Calculated properties

crystal  symmetry  case  functional  energy relative to the P4̄m2 ordering [meV/atom]
CdZnS₂  Ima2, orthorhombic  -  r2SCAN  9.068
Mg2SSe  F-43m  -  PET-OMat-S (machine-learned potential)  2.487
AlGaP₂  R3m, rhombohedral  -  PET-OMAD-S (machine-learned potential)  -1.232
PbSiGe2  R3m  -  PET-OMAD-S (machine-learned potential)  24.53
Al2SbAs  P-4m2  P222 order  PET-OMAD-S+D3(BJ) (machine-learned potential)  0.065